{"formula": "diamond cubic silicon", "case": "pair made of a manganese interstitial defect and a substitutional boron dopant (Mn_i–B_Si), charge state 0, Cs symmetry, close to C3v", "xc": "RPBE at r2SCAN's lattice", "mean B–Si distance over 4 neighbors of the defect B atom in a 64-site cell with one k-point [angstrom]": 2.125}